DFT results

Sb3Se4 (space group C2/m), (001) surface
functional: r2SCAN+rVV10
surface formation energy: 0.15 J/m²

Ga2Ni6Gd3 (space group #229)
functional: r2SCAN
remark: the magnetic order is undecided
net magnetization: 2.03 Bohr magnetons per atom

WMg3O6 (space group #148)
functional: r2SCAN
volume per atom: 10.8 A^3/atom

AuBi2 (space group Pa-3), neutral Bi vacancy, Bi-rich
functional: r2SCAN+rVV10
formation enthalpy: 1.23 eV